{"formula": "Li2O", "sg": "P4_2/mnm", "xc": "HSEsol", "calculated minimum direct band gap [eV]": 5.064}
{"formula": "rhombohedral S", "sg": "R-3", "case": "at 1 gigapascals", "xc": "rVV10", "lowest optical-branch frequency at the BZ center (negative for an imaginary mode) [1/cm]": 108.7}
{"formula": "N2TaW", "sg": "P3m1", "xc": "vdW-DF-cx", "mean density of states in a window of roughly ±0.2 eV centred on EF [states/eV per atom]": 0.790, "⟨vF⟩ [10⁵ m/s]": 2.671}
{"formula": "AlB2-type B2Nb", "sg": "P6/mmm", "xc": "SCAN", "mean density of states in a window of roughly ±0.2 eV centred on EF [states/eV per atom]": 0.337, "⟨vF⟩ [10⁵ m/s]": 8.439}